r²SCAN+rVV10 run on GeSbS (space group C2/m, No. 12) (remark: has imaginary modes) finished: most negative phonon frequency = -134 cm^-1, upper limit of the phonon spectrum = 409 cm^-1
r²SCAN+rVV10 run on ZrCu2BaSe4 (space group I222, No. 23) (remark: has imaginary modes) finished: most negative phonon frequency = -24 cm^-1, upper limit of the phonon spectrum = 288 cm^-1, highest long-wavelength LO phonon frequency ωLO = 286 cm^-1